Relaxed structures from a DFT study of these cases:
- an N vacancy with added 2 H near the interface of SiO2 on the polar faces of GaN
- an N vacancy near the interface of SiO2 on the polar faces of GaN

They can include metastable forms and reference structures, such as a clean host or a free molecule. Learned potentials proposed many of the starting structures, and made any amorphous part.

A periodic cell (Ga79H8N74O73Si33, charge +5), relaxed in r2SCAN:
267
Lattice="11.4786 0 0 -0.4415 11.4701 0 0.483 -0.349 25.1699" pbc="T T T"
N 2.273 8.829 0.426
N 8.434 7.181 0.484
N 4.559 11.092 0.562
N 9.349 4.164 0.692
N 6.218 4.868 0.737
N 3.194 5.721 0.695
N 0.091 6.467 0.716
N 5.381 7.993 0.653
N 1.855 0.45 0.82
N 0.979 3.453 0.824
N 10.673 9.538 0.822
N 7.686 10.327 0.813
N 10.283 1.177 0.879
N 7.161 1.907 0.872
N 4.07 2.712 0.947
Ga 7.979 5.41 1.213
Ga 1.861 7.048 1.216
Ga 10.216 7.712 1.193
Ga 4.045 9.333 1.165
Ga 6.719 0.093 1.319
Ga 3.686 0.867 1.283
Ga 11.091 4.712 1.306
Ga 4.965 6.19 1.329
Ga 7.16 8.53 1.26
Ga 1.001 10.083 1.259
Ga 8.937 2.406 1.387
Ga 2.729 3.985 1.398
Ga 9.413 10.882 1.433
Ga 0.533 1.686 1.453
Ga 5.842 3.164 1.482
N 8.012 5.464 3.247
N 1.869 7.023 3.241
N 4.048 9.296 3.191
N 0.994 10.054 3.247
N 6.704 0.098 3.305
N 3.641 0.868 3.295
N 11.107 4.689 3.308
N 4.942 6.236 3.291
N 10.213 7.753 3.301
N 7.137 8.516 3.252
N 0.543 1.654 3.393
N 8.903 2.411 3.363
N 5.822 3.165 3.413
N 2.724 3.957 3.352
N 9.368 10.832 3.379
Ga 0.112 6.47 3.781
Ga 8.419 7.228 3.837
Ga 10.717 9.573 3.844
Ga 1.883 0.362 3.905
Ga 4.039 2.649 3.948
Ga 9.329 4.202 3.9
Ga 6.252 4.964 3.922
Ga 3.183 5.74 3.907
Ga 5.353 8.029 3.867
Ga 2.313 8.8 3.879
Ga 7.584 10.305 3.898
Ga 4.499 11.058 3.905
Ga 10.246 1.155 3.963
Ga 7.138 1.87 3.953
Ga 0.969 3.437 3.952
N 1.852 0.347 5.882
N 10.237 1.129 5.935
N 7.112 1.88 5.914
N 4.021 2.659 5.924
N 0.953 3.421 5.915
N 9.32 4.194 5.89
N 6.232 4.965 5.9
N 3.182 5.73 5.885
N 5.355 8.018 5.875
N 2.301 8.795 5.874
N 10.706 9.556 5.871
N 7.577 10.306 5.881
N 4.49 11.055 5.899
N 0.091 6.465 5.972
N 8.43 7.241 5.952
Ga 10.228 7.77 6.04
Ga 6.688 0.102 6.521
Ga 3.604 0.862 6.51
Ga 0.548 1.619 6.506
Ga 8.873 2.389 6.474
Ga 5.793 3.17 6.502
Ga 2.711 3.956 6.513
Ga 11.085 4.633 6.466
Ga 7.978 5.416 6.49
Ga 4.931 6.243 6.538
Ga 1.91 7.022 6.463
Ga 7.085 8.566 6.482
Ga 4.055 9.292 6.541
Ga 0.991 10.06 6.522
Ga 9.342 10.802 6.479
N 8.849 2.403 8.424
N 9.357 10.777 8.444
N 6.699 0.093 8.506
N 3.596 0.867 8.484
N 0.55 1.616 8.482
N 5.784 3.189 8.477
N 2.669 3.982 8.474
N 11.072 4.668 8.517
N 7.96 5.447 8.52
N 4.917 6.246 8.541
N 1.847 7.011 8.463
N 7.122 8.546 8.505
N 0.982 10.061 8.511
Ga 0.075 6.475 8.621
N 4.054 9.272 8.551
Ga 8.425 7.242 8.741
Ga 10.211 1.142 8.957
Ga 3.993 2.684 9.034
Ga 7.089 1.9 9.089
Ga 0.96 3.38 9.121
Ga 9.281 4.146 9.053
N 10.215 7.719 9.133
Ga 7.61 10.329 9.148
Ga 4.482 11.094 9.11
Ga 1.873 0.371 9.195
Ga 6.173 4.934 9.179
Ga 3.145 5.724 9.178
Ga 5.384 8.002 9.192
Ga 2.266 8.769 9.151
Ga 10.726 9.668 9.173
N 10.176 1.151 10.84
N 3.905 2.724 10.929
N 9.263 4.114 11.02
N 7.047 1.924 11.06
N 0.863 3.35 11.145
N 3.126 5.74 11.109
Ga 10.278 7.806 11.129
N 2.258 8.729 11.112
N 7.672 10.36 11.108
N 4.459 11.108 11.118
N 6.128 4.897 11.239
N 5.416 8.041 11.232
N 10.777 9.619 11.204
N 1.885 0.374 11.257
Ga 11.009 4.595 11.498
Ga 4.014 9.312 11.488
Ga 8.85 2.28 11.624
O 8.437 7.406 11.601
Ga 6.699 0.146 11.709
Ga 3.669 1.011 11.749
Ga 0.382 1.5 11.686
Ga 5.611 3.03 11.719
Ga 9.461 10.919 11.687
Ga 2.658 3.952 11.796
Ga 7.878 5.1 11.792
N 11.396 6.431 11.818
Ga 4.85 6.245 11.924
Ga 1.944 6.993 11.981
Ga 7.038 8.782 12.01
Ga 1.068 10.051 11.973
H 8.566 7.041 12.541
H 11.3 6.509 12.836
O 10.961 0.379 13.143
O 4.794 1.962 13.193
H 2.596 3.899 13.318
O 8.611 5.697 13.314
O 8.993 2.107 13.42
O 6.699 -0.107 13.466
H 1.874 6.915 13.495
O 4.91 6.31 13.722
O 1.594 9.813 13.683
O 7.416 9.005 13.762
Si 9.871 1.02 14.244
Si 7.124 10.456 14.475
O 8.563 11.215 14.745
Si 4.913 2.355 14.803
O 6.125 3.463 14.827
Si 9.063 5.441 14.826
O 3.331 8.11 14.798
O 10.172 4.308 14.928
Si 2.533 9.514 14.963
O 3.688 10.648 15.014
Si 4.06 6.686 15.055
O 9.713 6.911 15.248
O 3.508 2.956 15.301
O 2.921 5.543 15.307
O 10.684 1.759 15.416
O 1.009 3.655 15.698
O 5.415 1.22 15.808
O 7.786 5.269 15.777
O 6.23 10.341 15.816
Si 10.953 3.266 15.948
Si 2.551 4.098 15.949
Si 4.816 11.104 16.097
Si 6.853 3.973 16.188
O 1.726 9.536 16.346
O 5.027 6.819 16.366
Si 9.224 7.554 16.6
O 8.671 9.009 16.604
O 7.856 2.912 16.865
O 10.836 10.319 16.971
O 5.764 4.483 17.245
O 10.346 3.396 17.448
O 2.717 4.189 17.521
Si 0.766 9.742 17.609
Si 9.361 10.16 17.599
O 4.349 10.839 17.602
Si 5.43 6.01 17.724
O 8.805 -0.087 17.803
O 9.346 6.69 17.879
Si 8.863 3.2 18.133
O 0.555 8.264 18.285
O 6.784 6.607 18.423
O 1.271 10.839 18.68
O 4.228 5.953 18.781
O 8.419 4.548 18.912
Si 2.915 4.99 18.902
Si 8.23 6.134 18.989
O 9.577 9.448 19.026
Si 5.018 -0.115 19.134
O 6.577 0.316 19.236
Si 8.156 0.497 19.218
O 8.692 2.025 19.207
O 1.644 5.95 19.188
O 4.166 1.248 19.357
Si 1.064 7.404 19.599
O 3.154 3.808 19.951
O 4.163 10.092 20.08
Si 1.412 0.021 20.155
O 1.776 1.591 20.241
Si 3.279 2.239 20.305
O 2.234 8.272 20.274
O 8.634 6.78 20.388
O 11.347 -0.256 20.54
Si 9.631 10.231 20.465
O 8.323 11.173 20.493
O 11.277 7.119 20.592
Si 2.968 9.513 21.02
O 1.914 10.731 21.219
Si 9.848 7.409 21.285
O 9.663 9.005 21.493
O 4.012 2.297 21.734
O 5.373 0.071 22.292
O 3.283 8.967 22.525
Si 4.845 1.484 22.826
O 9.671 6.73 22.768
O 5.76 8.932 23.363
O 4.92 4.459 23.486
O 11.057 4.558 23.547
O 2.312 4.996 23.546
O 1.124 7.61 23.476
O 6.048 2.218 23.643
O 9.728 2.209 23.607
O 8.361 4.445 23.638
O 6.958 6.534 23.619
O 1.099 1.176 23.701
Ga 5.587 10.67 23.716
O 7.771 -0.271 23.787
O 4.25 6.894 23.775
O 8.338 8.597 23.79
Si 2.271 8.68 23.772
O 9.899 10.631 23.815
O 3.692 0.97 23.93
Ga 6.598 3.999 23.941
Ga 0.758 5.868 23.884
Si 8.52 7.004 23.883
O 1.565 10.153 23.895
Si 9.774 3.748 24.024
Si 5.718 7.532 24.038
Ga 10.831 0.88 24.055
Si 3.763 5.359 24.053
Si 2.282 0.246 24.212
Si 8.427 10.135 24.201
H 7.603 1.538 25.013
H 1.477 3.05 24.967
H 11.1 9.306 24.971
H 4.648 2.404 25.102

A periodic cell (Ga79H8N74O73Si33, charge +5), relaxed in r2SCAN:
267
Lattice="11.4786 0 0 -0.4415 11.4701 0 0.483 -0.349 25.1699" pbc="T T T"
N 8.406 7.181 0.48
N 2.237 8.828 0.457
N 4.523 11.084 0.606
N 9.316 4.168 0.711
N 3.154 5.712 0.728
N 0.058 6.465 0.727
N 5.344 7.978 0.691
N 1.825 0.442 0.838
N 6.181 4.863 0.766
N 10.645 9.544 0.834
N 7.655 10.314 0.833
N 10.242 1.171 0.922
N 7.122 1.903 0.906
N 0.939 3.454 0.857
N 4.03 2.705 0.985
Ga 7.945 5.416 1.242
Ga 10.184 7.714 1.226
Ga 4.008 9.32 1.207
Ga 3.649 0.861 1.331
Ga 1.817 7.04 1.259
Ga 7.13 8.512 1.291
Ga 0.961 10.077 1.307
Ga 6.691 0.086 1.356
Ga 8.898 2.415 1.417
Ga 2.686 3.981 1.443
Ga 11.053 4.72 1.353
Ga 4.923 6.177 1.372
Ga 0.5 1.685 1.479
Ga 5.803 3.162 1.521
Ga 9.381 10.867 1.474
N 3.996 9.287 3.232
N 6.651 0.095 3.34
N 3.589 0.867 3.338
N 11.056 4.692 3.339
N 7.963 5.465 3.265
N 4.885 6.227 3.333
N 1.809 7.015 3.264
N 10.163 7.748 3.262
N 7.087 8.503 3.27
N 0.934 10.043 3.302
N 0.5 1.656 3.42
N 8.853 2.415 3.39
N 2.673 3.957 3.396
N 9.325 10.816 3.427
N 5.773 3.165 3.453
Ga 1.825 0.359 3.937
Ga 9.279 4.209 3.94
Ga 0.038 6.487 3.872
Ga 8.401 7.231 3.888
Ga 5.309 8.018 3.902
Ga 2.259 8.775 3.914
Ga 10.652 9.517 3.913
Ga 7.526 10.286 3.913
Ga 4.444 11.049 3.938
Ga 10.198 1.158 3.969
Ga 7.094 1.871 3.985
Ga 3.988 2.654 3.988
Ga 0.911 3.445 3.995
Ga 6.212 4.969 3.961
Ga 3.117 5.747 3.954
N 1.79 0.355 5.924
N 10.18 1.146 5.941
N 9.258 4.2 5.936
N 6.173 4.971 5.949
N 3.101 5.74 5.94
N 0.026 6.471 5.898
N 8.37 7.239 5.891
N 5.29 8.007 5.921
N 2.239 8.76 5.922
N 7.495 10.289 5.898
N 4.414 11.045 5.942
N 7.062 1.879 5.951
N 3.966 2.667 5.97
N 0.897 3.42 5.965
N 10.636 9.529 5.96
Ga 10.144 7.714 6.408
Ga 9.253 10.833 6.42
Ga 6.62 0.096 6.528
Ga 3.542 0.873 6.542
Ga 0.474 1.624 6.545
Ga 8.827 2.396 6.512
Ga 5.745 3.175 6.531
Ga 11.038 4.681 6.501
Ga 7.926 5.463 6.527
Ga 7.048 8.52 6.499
Ga 0.959 10.055 6.495
Ga 2.653 3.968 6.559
Ga 4.851 6.232 6.578
Ga 1.781 6.991 6.55
Ga 3.984 9.271 6.573
N 9.252 10.805 8.431
N 6.617 0.092 8.515
N 3.512 0.88 8.521
N 0.465 1.596 8.54
N 8.812 2.361 8.485
N 5.734 3.183 8.516
N 2.621 4.002 8.542
N 11.009 4.66 8.503
N 10.103 7.746 8.457
N 7.032 8.525 8.507
N 7.906 5.471 8.557
N 4.825 6.22 8.618
N 1.727 6.982 8.57
N 3.945 9.259 8.618
Ga 10.598 9.544 8.621
N 0.916 10.038 8.578
Ga 9.223 4.14 9.022
Ga -0.064 6.465 8.988
Ga 8.344 7.266 9.013
Ga 10.154 1.095 9.075
Ga 7.037 1.89 9.101
Ga 3.94 2.697 9.072
Ga 0.892 3.388 9.1
Ga 7.517 10.302 9.098
Ga 4.4 11.097 9.096
Ga 1.791 0.355 9.226
Ga 6.143 4.93 9.193
Ga 5.307 7.991 9.177
Ga 2.167 8.723 9.239
Ga 3.05 5.747 9.294
N 10.141 1.015 11.011
N 3.891 2.764 10.978
N 9.202 4.103 11.006
N 11.161 6.436 10.97
N 7.593 10.295 11.045
N 7.021 1.896 11.086
N 0.843 3.372 11.124
O 8.304 7.3 11.068
N 4.407 11.126 11.099
H 0.621 6.711 11.216
N 5.345 8.014 11.245
N 1.832 0.344 11.257
N 6.198 4.9 11.294
N 3.082 5.8 11.342
N 2.215 8.74 11.28
Ga 10.957 4.585 11.379
Ga 4.003 9.345 11.465
Ga 6.643 0.113 11.642
Ga 8.805 2.311 11.636
Ga 0.398 1.561 11.739
Ga 5.624 3.039 11.746
Ga 7.983 5.385 11.665
Ga 3.621 1.021 11.753
Ga 2.605 3.946 11.868
Ga 4.909 6.197 11.922
Ga 7.029 8.666 11.866
Ga 9.245 10.835 11.871
Ga 9.996 7.557 11.989
Ga 1.076 10.096 12.12
N 10.575 9.403 12.305
Ga 2.206 7.165 12.463
O 9.219 6.035 13.044
O 4.729 1.853 13.198
H 0.9 6.85 13.239
H 10.521 9.492 13.329
O 11.44 0.978 13.418
O 9.063 2.317 13.432
H 2.471 3.679 13.365
O 6.25 11.263 13.399
O 7.584 8.947 13.601
O 5.027 6.203 13.745
O 1.831 10.086 13.775
O 8.816 11.211 14.024
Si 10.039 1.266 14.171
O 3.102 7.846 14.277
Si 7.301 10.429 14.263
Si 9.296 5.585 14.629
O 6.136 3.296 14.733
Si 4.903 2.214 14.797
O 10.34 4.432 14.927
Si 4.019 6.569 14.94
Si 2.701 9.383 14.918
O 2.893 5.417 15.139
O 4.144 10.055 15.101
O 7.821 5.28 15.175
O 9.853 7.026 15.228
O 3.559 2.868 15.399
O 10.381 1.838 15.636
O 5.347 1.001 15.733
O 1.023 3.477 15.769
O 6.665 10.449 15.75
Si 2.546 4.015 15.928
Si 6.916 4.099 15.9
Si 10.922 3.327 16.024
Si 5.116 10.911 16.093
O 4.768 7.042 16.306
O 1.94 9.267 16.32
O 8.91 9.148 16.54
Si 9.374 7.662 16.58
O 7.881 3.158 16.771
O 5.83 4.785 16.86
O 11.11 10.284 17
O 10.319 3.628 17.501
O 2.705 4.352 17.46
Si 5.424 6.192 17.569
Si 1.01 9.603 17.607
Si 9.613 10.228 17.611
O 4.711 10.646 17.614
O 9.116 0.03 17.801
O 9.328 6.711 17.793
Si 8.807 3.377 18.107
O 6.785 6.81 18.245
O 0.694 8.156 18.301
O 1.61 10.698 18.622
O 4.337 5.974 18.716
O 8.28 4.683 18.91
Si 3.045 4.988 18.893
Si 8.176 6.28 18.928
O 9.69 9.453 19.012
O 8.637 2.15 19.119
Si 5.271 -0.265 19.155
Si 8.368 0.559 19.202
O 6.834 0.144 19.267
O 4.437 1.121 19.322
O 1.796 5.896 19.374
Si 1.153 7.35 19.687
O 3.455 3.719 19.768
Si 1.673 -0.027 20.046
O 1.997 1.551 20.016
O 4.347 9.962 20.103
Si 3.509 2.161 20.19
O 8.622 6.948 20.299
O 2.279 8.289 20.337
Si 9.831 10.26 20.446
O 11.172 11.139 20.395
O 9.073 -0.135 20.483
O 11.292 7.084 20.582
Si 3.109 9.489 21.069
O 2.148 10.79 21.192
Si 9.863 7.441 21.268
O 9.794 9.049 21.487
O 4.104 2.255 21.672
O 5.347 0.023 22.345
O 3.318 8.945 22.584
O 9.602 6.726 22.71
Si 4.846 1.46 22.846
O 5.757 8.921 23.417
O 4.878 4.421 23.525
O 1.121 7.607 23.477
O 9.715 2.22 23.625
O 11.005 4.594 23.552
O 2.284 4.985 23.564
O 6.933 6.536 23.637
O 1.064 1.173 23.731
O 6.044 2.195 23.663
O 8.323 4.438 23.652
O 7.746 -0.274 23.814
O 4.232 6.868 23.803
O 8.349 8.606 23.767
Si 2.258 8.68 23.805
O 9.874 10.645 23.831
Ga 5.564 10.652 23.788
O 3.649 1.012 23.924
Ga 0.739 5.867 23.924
Si 8.495 7.01 23.88
O 1.569 10.163 23.873
Si 9.743 3.759 24.048
Ga 6.568 3.983 23.979
Ga 10.798 0.889 24.105
Si 3.731 5.338 24.091
Si 5.691 7.515 24.082
Si 2.259 0.253 24.23
Si 8.407 10.134 24.222
H 7.558 1.535 25.048
H 1.443 3.059 25.001
H 11.075 9.325 24.986
H 4.591 2.396 25.139

A periodic cell (Ga79H8N74O73Si33, charge +5), relaxed in r2SCAN:
267
Lattice="11.4786 0 0 -0.4415 11.4701 0 0.483 -0.349 25.1699" pbc="T T T"
N 8.437 7.215 0.484
N 2.34 8.768 0.567
N 4.579 11.113 0.648
N 9.388 4.183 0.699
N 3.215 5.719 0.745
N 5.387 8.01 0.697
N 1.903 0.388 0.792
N 1.017 3.439 0.839
N 6.248 4.892 0.769
N 0.12 6.464 0.758
N 10.723 9.546 0.8
N 7.707 10.345 0.848
N 10.328 1.168 0.866
N 7.201 1.926 0.899
N 4.11 2.706 1.014
Ga 10.248 7.724 1.237
Ga 8.02 5.435 1.251
Ga 1.876 7.048 1.331
Ga 7.182 8.542 1.319
Ga 4.052 9.343 1.272
Ga 1.062 10.02 1.298
Ga 6.75 0.117 1.381
Ga 3.703 0.865 1.374
Ga 0.591 1.65 1.44
Ga 8.992 2.419 1.398
Ga 11.128 4.715 1.362
Ga 4.988 6.199 1.387
Ga 5.885 3.183 1.521
Ga 2.76 3.978 1.453
Ga 9.462 10.87 1.452
N 11.141 4.707 3.337
N 8.054 5.491 3.272
N 4.969 6.25 3.341
N 1.882 7.021 3.318
N 10.24 7.764 3.257
N 7.175 8.525 3.293
N 4.087 9.31 3.281
N 1.011 10.052 3.293
N 6.741 0.119 3.358
N 3.663 0.879 3.359
N 0.584 1.662 3.392
N 8.949 2.428 3.377
N 2.756 3.97 3.4
N 9.412 10.833 3.401
N 5.863 3.187 3.452
Ga 1.896 0.358 3.946
Ga 9.37 4.225 3.94
Ga 0.102 6.504 3.903
Ga 8.498 7.256 3.921
Ga 5.4 8.041 3.925
Ga 2.333 8.8 3.937
Ga 10.733 9.532 3.924
Ga 7.628 10.314 3.934
Ga 10.286 1.16 3.978
Ga 7.189 1.896 3.988
Ga 4.077 2.67 3.989
Ga 0.987 3.453 3.985
Ga 6.305 4.991 3.962
Ga 3.201 5.759 3.969
Ga 4.536 11.075 3.961
N 1.879 0.369 5.924
N 9.363 4.233 5.933
N 6.285 4.997 5.946
N 3.206 5.761 5.945
N 0.103 6.504 5.922
N 8.492 7.274 5.942
N 5.4 8.038 5.933
N 2.323 8.803 5.935
N 10.728 9.547 5.92
N 7.618 10.323 5.923
N 10.271 1.157 5.96
N 7.161 1.911 5.954
N 4.067 2.687 5.968
N 0.976 3.453 5.952
N 4.526 11.079 5.952
Ga 6.736 0.125 6.536
Ga 3.632 0.889 6.532
Ga 0.576 1.653 6.528
Ga 8.926 2.438 6.508
Ga 5.844 3.206 6.529
Ga 2.739 3.981 6.533
Ga 11.131 4.721 6.532
Ga 8.038 5.487 6.538
Ga 1.872 7.023 6.529
Ga 10.269 7.783 6.514
Ga 7.158 8.558 6.514
Ga 1.002 10.074 6.547
Ga 9.394 10.821 6.499
Ga 4.964 6.258 6.561
Ga 4.079 9.304 6.557
N 6.738 0.13 8.53
N 3.624 0.903 8.514
N 0.586 1.644 8.517
N 8.898 2.449 8.474
N 5.837 3.23 8.523
N 2.711 4.006 8.502
N 1.859 7.022 8.519
N 7.154 8.572 8.545
N 9.4 10.822 8.49
N 11.116 4.704 8.559
N 8.019 5.498 8.579
N 4.964 6.256 8.591
N 10.253 7.794 8.569
N 4.075 9.301 8.588
N 1 10.084 8.562
Ga 10.251 1.179 8.987
Ga 4.04 2.723 9.039
Ga 8.466 7.29 8.991
Ga 7.143 1.933 9.099
Ga 0.991 3.419 9.116
Ga 9.332 4.195 9.109
Ga 0.113 6.495 9.079
Ga 5.412 8.032 9.143
Ga 10.726 9.592 9.136
Ga 7.648 10.358 9.12
Ga 4.516 11.127 9.093
Ga 1.895 0.385 9.191
Ga 6.264 4.974 9.201
Ga 3.174 5.757 9.173
Ga 2.284 8.782 9.161
N 10.216 1.213 10.888
N 3.988 2.779 10.941
N 7.105 1.942 11.078
N 9.303 4.201 11.145
N 3.169 5.779 11.138
N 0.053 6.47 11.101
O 8.429 7.349 11.103
N 7.72 10.372 11.124
N 4.501 11.141 11.1
N 0.933 3.382 11.184
N 2.299 8.761 11.156
N 10.752 9.546 11.233
N 1.915 0.389 11.295
N 5.439 8.055 11.275
N 6.282 4.984 11.392
Ga 11.093 4.671 11.454
Ga 10.265 7.762 11.519
Ga 4.05 9.356 11.461
Ga 6.738 0.165 11.674
Ga 3.719 1.047 11.711
Ga 0.44 1.553 11.664
Ga 8.881 2.37 11.675
Ga 5.714 3.096 11.705
Ga 9.506 10.955 11.661
Ga 2.718 3.978 11.799
Ga 4.888 6.263 11.808
Ga 7.153 8.704 11.789
Ga 8.087 5.475 11.868
Ga 1.841 6.99 11.893
Ga 1.071 10.055 11.961
O 10.903 0.286 13.185
O 4.857 1.951 13.165
H 2.735 3.965 13.325
O 9.005 6.194 13.342
O 8.848 1.937 13.445
H 1.568 6.831 13.393
O 6.193 11.123 13.392
O 1.4 9.788 13.732
O 7.43 8.909 13.759
O 4.872 6.249 13.865
H 5.336 5.42 14.105
Si 9.818 0.936 14.252
H 7.846 8.209 14.285
Si 7.061 10.446 14.517
Si 4.926 2.377 14.742
O 6.053 3.6 14.721
O 3.21 8.099 14.749
O 10.129 4.242 14.795
Si 9.308 5.625 14.848
O 8.495 11.128 14.817
Si 2.409 9.529 14.937
O 3.583 10.649 14.944
Si 3.883 6.728 15.214
O 3.508 2.928 15.273
O 10.604 1.713 15.418
O 2.838 5.516 15.372
O 7.842 5.385 15.535
O 0.961 3.583 15.649
O 10.229 6.73 15.635
O 5.475 1.206 15.688
O 6.103 10.237 15.786
Si 10.877 3.244 15.87
Si 2.492 4.01 15.928
Si 6.905 4.13 16.027
Si 4.724 11.113 16.012
O 1.673 9.534 16.385
O 4.859 6.937 16.48
O 7.826 3.003 16.696
O 9.005 8.724 16.701
O 10.727 10.534 16.815
Si 10.031 7.51 17.044
O 5.773 4.608 17.064
O 10.275 3.445 17.372
O 2.681 4.053 17.498
Si 0.561 9.852 17.481
Si 9.297 10.123 17.504
O 4.183 10.912 17.491
O 8.1 11.158 17.674
Si 5.37 6.023 17.76
O 0.04 8.09 17.832
Si 8.783 3.188 18.025
O 9.414 6.51 18.087
O 6.717 6.582 18.47
O 0.982 10.752 18.726
O 4.132 5.833 18.772
O 8.251 4.439 18.902
Si 2.782 4.912 18.852
Si 4.849 -0.08 19.038
O 8.626 1.899 18.957
O 1.464 5.898 18.953
Si 8.16 6.047 19.018
O 9.726 9.619 18.98
O 6.411 0.328 19.143
Si 7.996 0.413 19.07
O 4.012 1.288 19.267
Si 0.805 7.304 19.37
O 1.948 8.362 19.69
O 3.959 10.102 19.919
O 2.882 3.783 19.968
Si 1.242 -0.049 20.254
O 1.716 1.483 20.349
Si 3.174 2.223 20.319
O 11.095 7.148 20.44
O 8.154 11.133 20.369
O 8.475 6.668 20.46
Si 9.517 10.285 20.46
O 11.181 -0.17 20.708
Si 2.779 9.353 20.758
O 1.715 10.496 21.186
Si 9.685 7.399 21.266
O 9.47 8.993 21.4
O 4.051 2.347 21.651
O 3.175 8.487 22.036
O 5.306 0.12 22.363
Si 4.834 1.579 22.829
O 9.61 6.811 22.778
O 5.486 8.988 23.434
O 4.978 4.697 23.492
O 11.043 4.677 23.527
O 1.148 0.716 23.563
O 9.9 2.25 23.597
O 6.038 2.345 23.599
O 2.311 4.978 23.588
O 6.885 6.583 23.633
O 1.251 7.646 23.564
Si 2.653 8.447 23.645
O 8.386 4.457 23.65
O 7.706 -0.254 23.83
O 8.174 8.635 23.794
O 2.49 10.092 23.796
O 9.828 10.617 23.778
Ga 5.506 10.741 23.816
O 3.659 1.219 23.948
O 4.069 7.041 23.864
Si 8.463 7.051 23.916
Si 9.823 3.787 24.037
Ga 6.612 4.082 23.979
Ga 0.786 5.918 23.967
Ga 10.894 0.826 24.052
Si 3.729 5.397 24.131
Si 5.665 7.591 24.108
Si 2.482 0.126 24.187
Si 8.372 10.161 24.24
H 11.156 9.285 24.949
H 7.633 1.548 25.042
H 1.547 3.098 24.984
H 4.647 2.369 25.166
